Computed values

PBEsol+SOC run on WIrCoCu in F-43m finished: maximum magnitude of the site-projected orbital moment = 0.028 Bohr magnetons